compound; symmetry; system; method; remark; result
MoPO4; Cmcm, #63; Mo-site vanadium, 1 of 8 replaced; LC-ωPBE; "not the ground state; doubtful"; computed largest energy gap near the Fermi level 7.896 eV
Sc5NCl8; C2/m, #12; neutral Sc vacancy (VSc) (6-fold site), supercell size: 28 atoms; r2SCAN; -; "avg. 1NN radial relaxation around the defect (+ outward, − inward) 0.097 angstrom; greatest distance moved by any host atom 0.176 angstrom"